Computed values

[OFR2] rhombohedral Cr2GaC in R3m, No. 160: calculated E_gap = 0.00 eV [observed: Cr2GaC (Cr2AlC type, P63/mmc): band gap = 0 eV (a metal, no gap)]
[PBEsol] SrCa3Rh in P-1, (001) surface, 14.1 Å film: calculated E_gap = 0.00 eV
[PBEsol+U+SOC] orthorhombic GdSn2 in Cmcm, No. 63: calculated E_gap = 0.00 eV
[HSE12] orthorhombic HfMoO4 in Cmmm, No. 65, (100)-oriented surface, 10.0 Å thick layer: calculated E_gap = 0.00 eV
[vdW-DF3-opt2] orthorhombic Cd2SnO4 in Pbam, No. 55, (010)-oriented surface, 9.9 Å thick layer: calculated E_gap = 0.69 eV
[HSE06] InGa3, film, in (100) orientation,, film thickness ca. 8 Å, Miller indices {110} in the underlying tetragonal lattice, Sn substitution at the outermost Ga positions: calculated E_gap = 0.00 eV
[HSE06] Co2PtSi2 in P4/mbm, (100) surface, 13.2 Å film: calculated E_gap = 0.00 eV
[HSE06] tetragonal YFeB in P4/nmm, No. 129, (100)-oriented surface, 12.3 Å thick layer: calculated E_gap = 0.00 eV
[HSE06+D3] HfZr2S3Se3 in R3, sheet, 3 layers: calculated E_gap = 1.34 eV
[HSE06] monoclinic AlB2P2As in C2, No. 5, (100)-oriented surface, 15.4 Å thick layer: calculated E_gap = 1.13 eV
[HSEsol] rhombohedral Mo2W2Cr9 in R3m, No. 160: calculated E_gap = 0.00 eV
[HSE06] monoclinic LaSeO3F in P2_1/m, No. 11, (010)-oriented surface, 14.7 Å thick layer (remark: doubtful: the cells may differ in a second way, such as a distortion that only some of them made, so their differences needn't come from the stated change): calculated E_gap = 5.63 eV
[HSE06] In3Ga2Te5 in I4/mmm, (110) surface, 6.1 Å film: calculated E_gap = 0.00 eV
[HSE06+D3(BJ)] trigonal RhTeBr in P3m1, No. 156, nanosheet, number of layers: 2: calculated E_gap = 1.49 eV
[PBEsol] cubic Sc4C3 in I-43d, No. 220: calculated E_gap = 0.19 eV
[HSE12s] tetragonal ZrTiSi in I4/mmm, No. 139, (001)-oriented surface, 14.7 Å thick layer: calculated E_gap = 0.00 eV
[HISS] GaAl3As3Sb in P3m1, (11-20) surface, 6.1 Å film: calculated E_gap = 1.50 eV
[r2SCAN] MgHfZrZn in P4mm, (110) surface, 4.4 Å film: calculated E_gap = 0.00 eV
[rev-vdW-DF2] Nb6WRh in I4/mmm, (100) surface, 9.1 Å film: calculated E_gap = 0.00 eV
[PBEsol+DMFT] hexagonal Ti5Co in P6_3/mmc, No. 194, (10-10)-oriented surface, 4.7 Å thick layer: calculated E_gap = 0.00 eV
[HISS] GaAlAsSb in Pmm2, (100) surface, 18.8 Å film: calculated E_gap = 1.37 eV
[HISS] vacancy-ordered double perovskite Rb2PdBr6 in Fm-3m: calculated E_gap = 2.04 eV
[r2SCAN+SOC] trigonal TiNb2Ru3 in P-3m1, No. 164, (10-10)-oriented surface, 3.8 Å thick layer: calculated E_gap = 0.00 eV
[r2SCAN+SOC] BaPtZnIn in R3m: calculated E_gap = 0.00 eV